DFT results

compound; space group; case; functional; remark; result
Sc3HfN4; Cmmm; interstitial Ne; DFT (r2SCAN); -; "E_bind (single Ne interstitial) -6.43 eV; V(host + one Ne atom) − V(host) 13.3 Å3; change in total cell magnetisation on addition of one neon atom 0.00 Bohr magnetons"
mercury cadmium telluride (Hg₂CdTe₃); Cc; neon interstitial; r²SCAN+rVV10; -; "E_bind (single Ne interstitial) -0.40 eV; V(host + one Ne atom) − V(host) 8.1 Å3; change in total cell magnetisation on addition of one neon atom 0.00 Bohr magnetons"
CoAl5; I4/mcm; interstitial Ne; DFT (r2SCAN); -; "E_bind (single Ne interstitial) -3.72 eV; V(host + one Ne atom) − V(host) 14.5 Å3; change in total cell magnetisation on addition of one neon atom 0.00 Bohr magnetons"
yttrium silicide (YSi₃); I4/mmm; neon interstitial; DFT (r2SCAN); with the framework broken; E_bind (single Ne interstitial) -3.11 eV